First-principles data

Compound, Symmetry, Method, Formation energy from the elements [eV atom⁻¹]
Ag2CuMgF6, P21/c, r²SCAN+U, -2.19
CaRh₅Ti₄, P4/mmm, DFT (r2SCAN), -0.76
Ac₃Cu₂CmO₈, P4mm, DFT (r2SCAN), -2.77
At₆Cs₂Pd, Fm3̄m, r²SCAN+rVV10, -0.79
Ag₂IrMg₆, P3̄m1, DFT (r2SCAN), -0.16
MnAlCr2Se6, R3, DFT (r2SCAN), -0.80
Au₃Cu₇Ga₄, C2/m, DFT (r2SCAN), -0.07
AsIrNaO₆, P3̄1c, DFT (r2SCAN), -1.17
BGa₃Ge₃H₄Na₄O₁₂, P4̄3n, DFT (r2SCAN), -1.65
Rb2KTlBr6, P21/c, r²SCAN+rVV10, -1.45
BaInSi, P6₃/mmc, DFT (r2SCAN), -0.49
Co₄Ir₃, Immm, DFT (r2SCAN), 0.08
B₉BaNaO₁₅, R3c, DFT (r2SCAN), -2.69
CCoNi₂Sc, P4/mmm, DFT (r2SCAN), -0.23
BaPd₂Si₂, Cmcm, DFT (r2SCAN), -0.75
As₂La₃P, Immm, r²SCAN+rVV10, -1.83